Task: estimate the SCAN result for As1 I1 Mg2(11-20) surface (P3m1, No. 156) (8.2 Å thick).
Answer: electron affinity 3.4 eV

Task: estimate the DFT-PBE result for Ga1 In1 O3(0001) surface (R-3, No. 148) (18.8 Å thick).
Answer: electron affinity 4.4 eV

Task: estimate the DFT-HSE06 result for C2 Si1 Ti1(11-20) surface (P3m1, No. 156) (4.9 Å thick).
Answer: electron affinity 3.4 eV

Q: What does HSE06@PBE give for rock-salt yttrium nitride(001) surface (Fm-3m, No. 225) (7.3 Å thick)?
A: The electron affinity is 2.4 eV.

Task: estimate the PW91 result for zircon-type hafnium silicate(110) surface (4.6 Å thick).
Answer: electron affinity 3.9 eV

Task: estimate the r2SCAN+rVV10 result for a sheet of Sb2Te3 (R-3m) (1 layer).
Answer: electron affinity 4.1 eV

Task: estimate the DFT-PBEsol result for a 2D form of Al8 S3 Se1 Te4 (remark: doubtful).
Answer: electron affinity 3.9 eV

Task: estimate the SCAN result for α-cristobalite silica(100) surface (5.0 Å thick).
Answer: electron affinity 2.6 eV
Experiment gives SiO2 (phase not stated) an electron affinity of 0.9 eV.

Q: What does r2SCAN+D3(BJ) give for the (010) surface of LiAsSe2 (Cc) (8.1 Å film)?
A: The electron affinity is 4.6 eV.

Task: estimate the TPSS result for a sheet of Hf4SeS7.
Answer: electron affinity 5.2 eV

Q: What does DFT-r2SCAN give for N5 Sc3 Y2(110) surface (I4/mmm, No. 139) (7.0 Å thick)?
A: The electron affinity is 2.7 eV.

Task: estimate the PBE+D3(BJ) result for Al3 As3 Ga1 P1(010) surface (Cm, No. 8) (10.0 Å thick).
Answer: electron affinity 4.5 eV

Task: estimate the PBE+D3 result for Hg4 Mg1 S5(100) surface (I-4m2, No. 119) (4.1 Å thick).
Answer: electron affinity 3.7 eV

Task: estimate the vdW-DF-C09 result for Al1 B3 N3 P1(010) surface (Cm, No. 8) (4.2 Å thick).
Answer: electron affinity 4.7 eV

Q: What does DFT-PBE give for the (11-20) surface of GaAlO3 (R-3) (4.9 Å film)?
A: The electron affinity is 4.8 eV.

Task: estimate the rVV10 result for a 2D form of Mo1 Te4 W1 (C2/m, No. 12) (1 ML).
Answer: electron affinity 3.9 eV

Q: What does DFT (LDA) give for Bi1 Na3 O4(100) surface (I-42m, No. 121) (10.5 Å thick)?
A: The electron affinity is 5.0 eV.

Task: estimate the rVV10 result for a 2D form of Br1 Mo1 Te4 (P-1, No. 2) (layer count 2).
Answer: electron affinity 4.3 eV

Q: What does DFT-r2SCAN give for a 2D form of gallium selenide?
A: The electron affinity is 3.5 eV.

Q: What does DFT-r2SCAN give for Al4 As3 Ga1 Sb2(11-20) surface (R3m, No. 160) (4.2 Å thick)?
A: The electron affinity is 3.6 eV.

Q: What does DFT (LDA) give for O7 Sc2 Si1 Ti1(010) surface (Cm, No. 8) (12.9 Å thick)?
A: The electron affinity is 2.7 eV.

Task: estimate the HSEsol result for the (110) surface of ZnSnSb2 (I-42d) (6.7 Å film).
Answer: electron affinity 4.8 eV

Q: What does PBE0@PBE give for Cd1 Te2 Zn1(11-20) surface (P3m1, No. 156) (6.6 Å thick)?
A: The electron affinity is 2.9 eV.

Task: estimate the DFT-r2SCAN result for the (11-20) surface of hexagonal La2O3 (P-3m1) (7.8 Å film).
Answer: electron affinity 0.9 eV
Experimentally, La2O3 (P-3m1) has an electron affinity of 1.9 eV.

Task: estimate the DFT-PBE result for Bi1 O2 Rb1(001) surface (C2/c, No. 15) (7.6 Å thick).
Answer: electron affinity 2.3 eV

Task: estimate the PW91 result for Ga1 N4 Sc1 Y2(010) surface (Cm, No. 8) (8.1 Å thick).
Answer: electron affinity 2.5 eV

Task: estimate the DFT-PBEsol result for Cd1 S2 Zn1(11-20) surface (R3m, No. 160) (9.9 Å thick).
Answer: electron affinity 4.1 eV

Task: estimate the RPBE result for Al5 As3 P2(11-20) surface (R3m, No. 160) (8.0 Å thick).
Answer: electron affinity 4.2 eV

Q: What does DFT-PBEsol give for zirconium titanate(110) surface (Pmc21, No. 26) (7.1 Å thick)?
A: The electron affinity is 4.0 eV.

Q: What does PW91 give for Cd2 S2 Se1 Zn1(010) surface (Imm2, No. 44) (4.1 Å thick)?
A: The electron affinity is 3.6 eV.

Q: What does DFT-PBEsol give for C1 In2 S1(11-20) surface (P3m1, No. 156) (5.7 Å thick)?
A: The electron affinity is 4.6 eV.

Q: What does DFT (LDA) give for As1 Ga2 P1(010) surface (Cm, No. 8) (17.6 Å thick)?
A: The electron affinity is 4.1 eV.